SnPbSi6C4Ge4 (Pm) was studied in PW91 (remark: doubtful: it includes the strain energy of another functional's geometry), where its energy of mixing from SnSi3C2Ge2 and PbSi3C2Ge2 in the Pm structure equals 42.38 meV/atom.